According to DD-PBE0 on HSE06 geometries, Zr on In's site next to interstitial O in bixbyite In2O3 (Ia-3) (charge 0, spin 1/2, on the In site with 6 O at a mean 2.19 Å, about C1 symmetry, nucleus: In with 6 O at 2.12 to 2.27 Å, 2.59 Å from the atom with the most spin) (remark: this charge is never the stable one; the sign means little, as η is near 1) has a ¹¹⁵In nuclear quadrupole coupling constant of 157 MHz.